Relaxed structures from a DFT study of In on Ge's site next to a vacancy of Ge in Ge (Fd-3m)

They can include metastable forms and reference structures, such as a clean host or a free molecule. Learned potentials proposed many of the starting structures, and made any amorphous part.

A periodic cell (Ge214In, charge -3), relaxed in HSE06:
215
Lattice="-16.9712 0.0001 0 -0.0001 16.9732 0 0 0 -16.9735" pbc="T T T"
Ge -16.265 0.707 -16.27
Ge -10.6 0.714 -16.263
Ge -13.426 3.543 -16.26
Ge -7.763 3.552 -16.25
Ge -16.253 6.373 -16.28
Ge -13.425 9.195 -16.277
Ge -16.263 12.024 -16.266
Ge -10.608 12.022 -16.27
Ge -4.943 12.034 -16.28
Ge -13.438 14.849 -16.272
Ge -7.772 14.861 -16.26
Ge -2.12 14.863 -16.277
Ge -4.942 0.729 -16.25
Ge -2.122 3.59 -16.213
Ge -10.585 6.373 -16.25
Ge -4.92 6.395 -16.205
Ge -7.725 9.194 -16.213
Ge -2.114 9.201 -16.227
Ge -0.702 2.125 -14.85
Ge -14.85 4.951 -14.853
Ge -14.837 10.602 -14.863
Ge -9.19 10.614 -14.85
Ge -12.02 13.441 -14.851
Ge -6.364 13.437 -14.853
Ge -0.714 13.45 -14.863
Ge -14.846 16.268 -14.851
Ge -12.006 2.133 -14.844
Ge -6.336 2.162 -14.823
Ge -9.153 4.979 -14.823
Ge -0.685 7.749 -14.842
Ge -12.019 7.781 -14.847
Ge -3.566 10.631 -14.842
Ge -9.182 16.282 -14.844
Ge -3.535 16.268 -14.847
Ge -3.464 5.063 -14.74
Ge -6.252 7.851 -14.74
Ge -16.276 9.225 -13.459
Ge -2.09 12.011 -13.459
Ge -13.425 0.707 -13.438
Ge -7.761 0.729 -13.429
Ge -2.122 0.715 -13.431
Ge -16.254 3.524 -13.431
Ge -10.585 3.553 -13.429
Ge -4.921 3.598 -13.408
Ge -13.445 6.373 -13.431
Ge -7.717 6.394 -13.408
Ge -10.599 9.193 -13.431
Ge -13.439 12.021 -13.443
Ge -7.791 12.033 -13.431
Ge -16.266 14.849 -13.443
Ge -4.943 14.842 -13.431
Ge -10.608 14.863 -13.438
Ge -2.122 6.553 -13.249
Ge -4.762 9.194 -13.25
Ge -0.686 4.961 -12.053
Ge -6.354 10.63 -12.053
Ge -14.84 2.112 -12.024
Ge -3.523 2.145 -12.01
Ge -9.163 2.151 -12.007
Ge -12.019 4.957 -12.022
Ge -6.254 5.061 -11.95
Ge -14.89 7.773 -12.031
Ge -9.169 7.792 -12.01
Ge -0.896 10.419 -12.019
Ge -12.029 10.602 -12.022
Ge -14.903 13.384 -12.023
Ge -9.203 13.447 -12.024
Ge -3.542 13.397 -12.031
Ge -12.028 16.259 -12.02
Ge -6.358 16.268 -12.022
Ge -0.714 16.258 -12.022
In -2.832 8.485 -11.32
Ge -16.375 11.912 -10.681
Ge -16.27 0.706 -10.61
Ge -10.6 0.714 -10.612
Ge -4.943 0.715 -10.609
Ge -13.426 3.527 -10.608
Ge -7.726 3.589 -10.609
Ge -2.115 3.576 -10.601
Ge -16.275 6.345 -10.578
Ge -10.6 6.372 -10.609
Ge -4.762 6.553 -10.611
Ge -13.459 9.181 -10.622
Ge -7.738 9.2 -10.601
Ge -10.609 12.017 -10.61
Ge -4.971 12.012 -10.578
Ge -13.465 14.822 -10.625
Ge -2.134 14.828 -10.622
Ge -7.788 14.862 -10.608
Ge -0.898 7.783 -9.384
Ge -3.533 10.418 -9.384
Ge -12.021 2.111 -9.194
Ge -6.363 2.125 -9.188
Ge -0.715 2.132 -9.201
Ge -14.838 4.941 -9.201
Ge -9.19 4.952 -9.188
Ge -3.567 4.962 -9.172
Ge -6.353 7.748 -9.172
Ge -12.029 7.781 -9.201
Ge -14.912 10.579 -9.224
Ge -9.183 10.601 -9.201
Ge -12.043 13.42 -9.203
Ge -6.375 13.45 -9.201
Ge -0.737 13.375 -9.224
Ge -14.867 16.244 -9.203
Ge -9.204 16.267 -9.194
Ge -3.535 16.258 -9.201
Ge -16.377 9.122 -7.892
Ge -2.193 11.91 -7.892
Ge -13.447 0.692 -7.788
Ge -7.782 0.706 -7.781
Ge -2.122 0.705 -7.785
Ge -16.264 3.537 -7.779
Ge -10.609 3.533 -7.781
Ge -4.943 3.523 -7.769
Ge -2.091 6.344 -7.79
Ge -13.439 6.36 -7.781
Ge -7.791 6.372 -7.769
Ge -10.609 9.193 -7.785
Ge -4.971 9.224 -7.79
Ge -13.476 11.994 -7.808
Ge -7.778 12.023 -7.779
Ge -16.293 14.812 -7.808
Ge -10.623 14.84 -7.788
Ge -4.956 14.849 -7.781
Ge -14.856 2.113 -6.371
Ge -9.19 2.124 -6.36
Ge -3.537 2.111 -6.355
Ge -6.365 4.95 -6.366
Ge -0.715 4.94 -6.353
Ge -12.021 4.951 -6.362
Ge -14.904 7.78 -6.419
Ge -9.204 7.778 -6.355
Ge -3.543 7.772 -6.404
Ge -12.043 10.601 -6.382
Ge -6.375 10.601 -6.353
Ge -0.737 10.579 -6.427
Ge -14.866 13.421 -6.382
Ge -9.202 13.431 -6.371
Ge -3.535 13.383 -6.419
Ge -0.715 16.244 -6.382
Ge -12.028 16.259 -6.369
Ge -6.364 16.267 -6.362
Ge -16.272 0.692 -4.962
Ge -10.61 0.705 -4.953
Ge -13.439 3.53 -4.954
Ge -16.266 6.36 -4.954
Ge -4.943 6.372 -4.961
Ge -13.466 9.178 -4.981
Ge -2.134 9.181 -4.973
Ge -16.292 11.995 -4.992
Ge -10.623 12.015 -4.962
Ge -4.956 12.021 -4.954
Ge -13.447 14.84 -4.963
Ge -7.785 14.848 -4.954
Ge -2.138 14.822 -4.981
Ge -4.951 0.706 -4.94
Ge -7.773 3.542 -4.941
Ge -2.121 3.526 -4.94
Ge -10.608 6.364 -4.94
Ge -7.789 9.195 -4.94
Ge -14.867 10.601 -3.559
Ge -0.715 13.42 -3.559
Ge -12.019 2.123 -3.534
Ge -6.356 2.132 -3.52
Ge -0.706 2.111 -3.535
Ge -14.847 4.952 -3.535
Ge -9.182 4.959 -3.52
Ge -3.535 4.956 -3.534
Ge -12.028 7.783 -3.544
Ge -6.359 7.78 -3.534
Ge -0.714 7.78 -3.544
Ge -9.203 10.609 -3.535
Ge -3.535 10.602 -3.544
Ge -12.028 13.434 -3.543
Ge -6.363 13.44 -3.535
Ge -14.853 16.26 -3.543
Ge -9.191 16.268 -3.534
Ge -3.533 16.259 -3.544
Ge -13.437 0.705 -2.124
Ge -7.775 0.714 -2.115
Ge -2.125 0.714 -2.115
Ge -16.265 3.533 -2.123
Ge -10.601 3.539 -2.115
Ge -4.942 3.553 -2.1
Ge -13.425 6.364 -2.123
Ge -7.762 6.373 -2.1
Ge -2.122 6.371 -2.115
Ge -16.27 9.193 -2.124
Ge -10.6 9.191 -2.115
Ge -4.944 9.193 -2.115
Ge -13.446 12.015 -2.138
Ge -7.782 12.022 -2.123
Ge -2.122 12.017 -2.124
Ge -16.272 14.841 -2.138
Ge -10.609 14.85 -2.124
Ge -4.951 14.863 -2.123
Ge -14.844 2.125 -0.705
Ge -9.181 2.134 -0.695
Ge -3.519 2.152 -0.678
Ge -12.006 4.959 -0.697
Ge -6.336 4.979 -0.667
Ge -0.702 4.953 -0.704
Ge -14.839 7.779 -0.718
Ge -9.163 7.796 -0.678
Ge -3.523 7.792 -0.685
Ge -12.02 10.61 -0.718
Ge -6.362 10.614 -0.704
Ge -0.714 10.602 -0.697
Ge -14.855 13.432 -0.717
Ge -9.189 13.443 -0.705
Ge -3.536 13.448 -0.718
Ge -12.019 16.269 -0.706
Ge -6.356 16.282 -0.697
Ge -0.706 16.267 -0.719

A periodic cell (Ge214In, charge -2, net moment 1 μB), relaxed in HSE06:
215
Lattice="-16.9712 0.0001 0 -0.0001 16.9732 0 0 0 -16.9735" pbc="T T T"
Ge -16.268 0.704 -16.267
Ge -10.599 0.714 -16.27
Ge -4.944 0.714 -16.268
Ge -13.426 3.527 -16.266
Ge -7.727 3.587 -16.265
Ge -2.111 3.565 -16.26
Ge -10.601 6.372 -16.268
Ge -4.776 6.533 -16.265
Ge -13.455 9.183 -16.277
Ge -7.747 9.204 -16.262
Ge -16.369 11.919 -16.324
Ge -10.61 12.019 -16.268
Ge -13.465 14.823 -16.28
Ge -2.133 14.832 -16.278
Ge -7.787 14.861 -16.267
Ge -16.271 6.343 -16.239
Ge -4.972 12.016 -16.245
Ge -0.883 7.782 -15.034
Ge -3.535 10.438 -15.033
Ge -12.019 2.112 -14.851
Ge -0.711 2.126 -14.856
Ge -14.836 4.939 -14.853
Ge -12.028 7.78 -14.858
Ge -14.904 10.581 -14.877
Ge -9.187 10.604 -14.857
Ge -12.041 13.422 -14.859
Ge -6.375 13.45 -14.854
Ge -0.733 13.385 -14.877
Ge -14.864 16.246 -14.858
Ge -9.202 16.267 -14.851
Ge -3.535 16.26 -14.858
Ge -6.361 2.125 -14.849
Ge -9.189 4.954 -14.849
Ge -3.552 4.959 -14.833
Ge -6.353 7.763 -14.837
Ge -16.371 9.131 -13.545
Ge -2.182 11.918 -13.544
Ge -13.471 11.998 -13.462
Ge -16.288 14.817 -13.461
Ge -13.444 0.693 -13.445
Ge -7.781 0.707 -13.438
Ge -2.122 0.704 -13.442
Ge -16.262 3.534 -13.436
Ge -10.607 3.533 -13.438
Ge -4.947 3.527 -13.429
Ge -2.093 6.347 -13.446
Ge -13.437 6.361 -13.439
Ge -7.786 6.368 -13.43
Ge -10.61 9.194 -13.443
Ge -4.964 9.217 -13.449
Ge -7.78 12.023 -13.438
Ge -10.621 14.842 -13.445
Ge -4.954 14.85 -13.439
Ge -14.901 7.778 -12.075
Ge -3.54 7.772 -12.056
Ge -0.733 10.581 -12.079
Ge -3.537 13.386 -12.075
Ge -14.853 2.112 -12.026
Ge -9.189 2.125 -12.018
Ge -3.534 2.115 -12.016
Ge -0.708 4.94 -12.012
Ge -12.019 4.952 -12.019
Ge -6.362 4.952 -12.023
Ge -9.199 7.781 -12.017
Ge -12.042 10.601 -12.038
Ge -6.372 10.607 -12.014
Ge -14.864 13.423 -12.037
Ge -9.202 13.433 -12.027
Ge -0.714 16.246 -12.037
Ge -12.027 16.26 -12.026
Ge -6.363 16.268 -12.02
Ge -16.271 0.693 -10.617
Ge -10.609 0.705 -10.61
Ge -4.951 0.709 -10.6
Ge -13.437 3.531 -10.611
Ge -7.773 3.541 -10.6
Ge -2.121 3.528 -10.6
Ge -16.265 6.361 -10.611
Ge -10.605 6.364 -10.6
Ge -4.943 6.371 -10.615
Ge -13.465 9.18 -10.638
Ge -7.785 9.194 -10.602
Ge -2.132 9.183 -10.629
Ge -16.289 11.998 -10.645
Ge -10.622 12.015 -10.618
Ge -4.953 12.021 -10.612
Ge -13.446 14.841 -10.619
Ge -7.784 14.849 -10.611
Ge -2.135 14.822 -10.638
Ge -12.018 2.123 -9.192
Ge -6.356 2.133 -9.18
Ge -0.706 2.112 -9.193
Ge -14.846 4.952 -9.193
Ge -9.182 4.959 -9.18
Ge -3.534 4.956 -9.192
Ge -12.028 7.783 -9.202
Ge -6.359 7.781 -9.192
Ge -0.713 7.78 -9.201
Ge -14.865 10.601 -9.215
Ge -9.202 10.61 -9.195
Ge -3.535 10.602 -9.201
Ge -12.027 13.434 -9.199
Ge -6.363 13.44 -9.193
Ge -0.714 13.421 -9.214
Ge -14.853 16.26 -9.199
Ge -9.191 16.269 -9.192
Ge -3.532 16.26 -9.202
Ge -13.437 0.705 -7.782
Ge -7.776 0.714 -7.775
Ge -2.125 0.714 -7.772
Ge -16.265 3.533 -7.78
Ge -10.601 3.539 -7.774
Ge -4.943 3.552 -7.759
Ge -13.426 6.364 -7.779
Ge -7.763 6.373 -7.759
Ge -2.122 6.371 -7.773
Ge -16.27 9.193 -7.782
Ge -10.6 9.19 -7.772
Ge -4.944 9.194 -7.773
Ge -13.446 12.014 -7.794
Ge -7.782 12.022 -7.781
Ge -2.123 12.018 -7.782
Ge -16.272 14.841 -7.794
Ge -10.61 14.85 -7.782
Ge -4.951 14.862 -7.781
Ge -14.845 2.124 -6.363
Ge -9.182 2.133 -6.355
Ge -12.007 4.959 -6.356
Ge -0.704 4.953 -6.362
Ge -14.843 7.78 -6.372
Ge -12.023 10.609 -6.374
Ge -6.363 10.613 -6.363
Ge -0.714 10.602 -6.358
Ge -14.855 13.432 -6.374
Ge -9.191 13.443 -6.363
Ge -3.536 13.445 -6.374
Ge -12.019 16.268 -6.364
Ge -6.357 16.281 -6.357
Ge -0.706 16.265 -6.374
Ge -3.522 2.151 -6.336
Ge -6.339 4.976 -6.329
Ge -9.163 7.794 -6.336
Ge -3.525 7.79 -6.345
Ge -16.265 0.706 -4.954
Ge -16.256 6.367 -4.959
Ge -13.429 9.192 -4.956
Ge -16.266 12.022 -4.951
Ge -10.609 12.022 -4.955
Ge -4.949 12.034 -4.962
Ge -13.439 14.849 -4.956
Ge -2.123 14.859 -4.958
Ge -10.602 0.714 -4.948
Ge -4.943 0.728 -4.937
Ge -13.426 3.541 -4.947
Ge -7.764 3.551 -4.937
Ge -2.12 3.587 -4.899
Ge -10.587 6.372 -4.936
Ge -4.924 6.392 -4.895
Ge -7.727 9.195 -4.899
Ge -2.117 9.201 -4.918
Ge -7.775 14.862 -4.947
Ge -12.007 2.132 -3.529
Ge -0.703 2.124 -3.534
Ge -6.34 2.157 -3.513
Ge -14.848 4.95 -3.536
Ge -9.157 4.976 -3.512
Ge -12.018 7.78 -3.531
Ge -0.692 7.757 -3.525
Ge -14.842 10.606 -3.543
Ge -9.191 10.613 -3.535
Ge -3.564 10.626 -3.528
Ge -12.021 13.44 -3.536
Ge -6.366 13.44 -3.538
Ge -0.71 13.447 -3.545
Ge -14.847 16.267 -3.536
Ge -9.184 16.281 -3.529
Ge -3.535 16.27 -3.532
Ge -3.475 5.056 -3.43
Ge -6.257 7.843 -3.429
Ge -13.426 0.707 -2.123
Ge -7.764 0.728 -2.116
Ge -2.122 0.714 -2.116
Ge -16.253 3.524 -2.12
Ge -10.587 3.552 -2.115
Ge -4.924 3.589 -2.097
Ge -13.441 6.37 -2.116
Ge -7.724 6.393 -2.097
Ge -16.275 9.211 -2.137
Ge -10.6 9.194 -2.116
Ge -13.439 12.02 -2.125
Ge -7.792 12.035 -2.121
Ge -2.105 12.014 -2.141
Ge -16.267 14.849 -2.125
Ge -4.946 14.847 -2.118
Ge -10.609 14.862 -2.123
Ge -2.121 6.534 -1.942
Ge -4.774 9.193 -1.941
Ge -14.841 2.113 -0.707
Ge -3.524 2.141 -0.696
Ge -9.164 2.151 -0.694
Ge -12.018 4.955 -0.706
Ge -0.684 4.957 -0.729
Ge -14.881 7.77 -0.711
Ge -9.173 7.791 -0.697
Ge -0.881 10.44 -0.708
Ge -12.028 10.602 -0.706
Ge -6.358 10.631 -0.734
Ge -14.901 13.386 -0.709
Ge -9.202 13.447 -0.708
Ge -3.546 13.409 -0.714
Ge -12.029 16.259 -0.704
Ge -6.36 16.27 -0.707
Ge -0.713 16.26 -0.706
Ge -6.259 5.055 -0.65
In -2.83 8.486 -0.002

A periodic cell (Ge214In, charge -1, net moment 0.5 μB), relaxed in HSE06:
215
Lattice="-16.9712 0.0001 0 -0.0001 16.9732 0 0 0 -16.9735" pbc="T T T"
Ge -16.267 0.712 -16.266
Ge -10.598 0.701 -16.263
Ge -4.944 0.703 -16.265
Ge -7.783 3.531 -16.262
Ge -13.464 3.565 -16.256
Ge -2.131 3.552 -16.256
Ge -10.61 6.369 -16.264
Ge -4.969 6.371 -16.273
Ge -13.453 9.204 -16.258
Ge -7.752 9.184 -16.267
Ge -4.781 11.872 -16.268
Ge -16.27 12.041 -16.293
Ge -10.601 12.016 -16.265
Ge -7.729 14.803 -16.27
Ge -2.113 14.833 -16.277
Ge -13.427 14.859 -16.266
Ge -16.365 6.464 -16.218
In -2.828 9.901 -15.56
Ge -12.03 2.128 -14.856
Ge -6.361 2.117 -14.852
Ge -0.712 2.127 -14.853
Ge -9.201 4.944 -14.853
Ge -12.027 7.786 -14.853
Ge -0.876 7.93 -14.851
Ge -14.876 10.618 -14.851
Ge -9.175 10.599 -14.861
Ge -6.263 13.338 -14.9
Ge -12.018 13.433 -14.854
Ge -9.164 16.237 -14.863
Ge -3.526 16.25 -14.862
Ge -14.845 16.271 -14.856
Ge -14.899 4.999 -14.849
Ge -3.544 4.969 -14.842
Ge -6.358 7.762 -14.825
Ge -0.688 13.432 -14.846
Ge -4.779 9.198 -13.606
Ge -2.119 11.872 -13.603
Ge -7.73 11.998 -13.459
Ge -4.928 14.809 -13.46
Ge -13.429 0.705 -13.437
Ge -7.767 0.689 -13.443
Ge -2.123 0.703 -13.443
Ge -16.267 3.538 -13.435
Ge -10.609 3.527 -13.436
Ge -4.949 3.536 -13.438
Ge -13.439 6.369 -13.437
Ge -7.791 6.353 -13.434
Ge -2.112 6.37 -13.416
Ge -16.276 9.182 -13.43
Ge -10.601 9.194 -13.443
Ge -13.439 12.018 -13.443
Ge -10.588 14.837 -13.444
Ge -16.256 14.861 -13.436
Ge -6.262 10.552 -12.125
Ge -3.489 13.339 -12.123
Ge -14.846 2.12 -12.024
Ge -9.186 2.108 -12.03
Ge -3.535 2.117 -12.026
Ge -12.021 4.948 -12.024
Ge -6.366 4.946 -12.021
Ge -0.706 4.94 -12.014
Ge -14.845 7.777 -12.018
Ge -9.191 7.776 -12.024
Ge -3.562 7.76 -12.028
Ge -12.018 10.607 -12.029
Ge -0.699 10.617 -12.035
Ge -14.848 13.435 -12.027
Ge -9.16 13.415 -12.045
Ge -6.345 16.236 -12.043
Ge -12.009 16.256 -12.031
Ge -0.705 16.264 -12.027
Ge -7.729 9.191 -10.658
Ge -4.929 11.997 -10.657
Ge -2.118 14.803 -10.658
Ge -16.265 0.709 -10.606
Ge -10.603 0.701 -10.611
Ge -4.945 0.689 -10.62
Ge -13.438 3.539 -10.604
Ge -7.777 3.526 -10.61
Ge -2.125 3.53 -10.603
Ge -16.267 6.367 -10.607
Ge -10.609 6.367 -10.605
Ge -4.954 6.352 -10.595
Ge -13.432 9.197 -10.607
Ge -2.121 9.183 -10.634
Ge -16.259 12.025 -10.605
Ge -10.588 12.016 -10.623
Ge -13.427 14.848 -10.612
Ge -7.767 14.839 -10.621
Ge -12.019 2.119 -9.196
Ge -6.358 2.108 -9.201
Ge -0.706 2.123 -9.188
Ge -9.191 4.946 -9.195
Ge -3.535 4.943 -9.186
Ge -14.853 4.954 -9.186
Ge -12.024 7.778 -9.187
Ge -6.363 7.776 -9.196
Ge -0.712 7.783 -9.197
Ge -14.848 10.605 -9.191
Ge -9.164 10.596 -9.223
Ge -3.527 10.599 -9.211
Ge -12.008 13.429 -9.204
Ge -6.343 13.415 -9.227
Ge -0.706 13.433 -9.198
Ge -3.525 16.237 -9.223
Ge -14.845 16.263 -9.198
Ge -9.184 16.256 -9.204
Ge -13.437 0.71 -7.778
Ge -7.777 0.702 -7.784
Ge -2.125 0.701 -7.788
Ge -16.272 3.546 -7.767
Ge -10.61 3.538 -7.777
Ge -4.952 3.527 -7.777
Ge -13.445 6.373 -7.766
Ge -7.782 6.367 -7.777
Ge -2.123 6.369 -7.776
Ge -16.269 9.195 -7.776
Ge -10.6 9.199 -7.787
Ge -4.945 9.194 -7.786
Ge -13.429 12.024 -7.783
Ge -7.765 12.016 -7.799
Ge -2.123 12.016 -7.785
Ge -10.602 14.849 -7.785
Ge -4.944 14.837 -7.798
Ge -16.264 14.854 -7.78
Ge -14.851 2.128 -6.361
Ge -9.191 2.119 -6.367
Ge -3.532 2.128 -6.357
Ge -6.364 4.948 -6.365
Ge -12.026 4.953 -6.36
Ge -9.2 7.778 -6.362
Ge -3.534 7.786 -6.36
Ge -12.029 10.604 -6.358
Ge -6.359 10.607 -6.369
Ge -0.712 10.608 -6.36
Ge -14.846 13.436 -6.368
Ge -9.183 13.429 -6.379
Ge -3.534 13.434 -6.369
Ge -12.018 16.264 -6.368
Ge -6.356 16.257 -6.378
Ge -0.705 16.275 -6.368
Ge -0.713 4.965 -6.347
Ge -14.863 7.786 -6.346
Ge -4.951 0.706 -4.958
Ge -7.78 9.198 -4.954
Ge -10.605 12.024 -4.958
Ge -7.775 14.849 -4.96
Ge -2.122 14.859 -4.96
Ge -16.27 0.721 -4.944
Ge -10.609 0.71 -4.949
Ge -13.444 3.547 -4.942
Ge -7.783 3.54 -4.947
Ge -2.132 3.565 -4.923
Ge -16.285 6.387 -4.919
Ge -10.62 6.374 -4.941
Ge -4.951 6.369 -4.947
Ge -13.464 9.206 -4.922
Ge -2.13 9.204 -4.934
Ge -16.265 12.026 -4.949
Ge -4.945 12.019 -4.948
Ge -13.437 14.857 -4.95
Ge -12.025 2.128 -3.535
Ge -6.363 2.12 -3.539
Ge -0.712 2.14 -3.525
Ge -14.861 4.964 -3.525
Ge -9.201 4.954 -3.533
Ge -3.539 4.999 -3.487
Ge -12.04 7.786 -3.522
Ge -6.369 7.777 -3.54
Ge -0.728 7.805 -3.488
Ge -14.899 10.612 -3.487
Ge -9.196 10.605 -3.538
Ge -3.536 10.62 -3.511
Ge -12.019 13.436 -3.54
Ge -6.361 13.436 -3.539
Ge -0.703 13.45 -3.55
Ge -14.851 16.277 -3.536
Ge -9.19 16.263 -3.541
Ge -3.532 16.272 -3.542
Ge -13.442 0.721 -2.116
Ge -7.782 0.709 -2.121
Ge -2.122 0.712 -2.12
Ge -10.62 3.546 -2.114
Ge -4.952 3.539 -2.119
Ge -16.284 3.567 -2.102
Ge -13.468 6.387 -2.1
Ge -7.78 6.368 -2.118
Ge -10.61 9.195 -2.116
Ge -4.958 9.186 -2.111
Ge -13.437 12.026 -2.121
Ge -7.783 12.025 -2.127
Ge -2.095 12.043 -2.117
Ge -16.262 14.857 -2.124
Ge -10.607 14.854 -2.121
Ge -4.951 14.863 -2.132
Ge -2.168 6.464 -2.022
Ge -16.367 9.25 -2.02
Ge -14.861 2.141 -0.702
Ge -9.199 2.124 -0.709
Ge -3.534 2.126 -0.702
Ge -6.372 4.941 -0.709
Ge -12.04 4.965 -0.701
Ge -0.729 4.994 -0.685
Ge -14.899 7.805 -0.686
Ge -9.19 7.784 -0.702
Ge -12.027 10.608 -0.702
Ge -6.353 10.62 -0.715
Ge -14.837 13.449 -0.712
Ge -9.189 13.434 -0.709
Ge -3.545 13.432 -0.729
Ge -12.019 16.275 -0.709
Ge -6.361 16.264 -0.71
Ge -0.708 16.267 -0.707
Ge -3.538 7.93 -0.543
Ge -0.878 10.604 -0.539
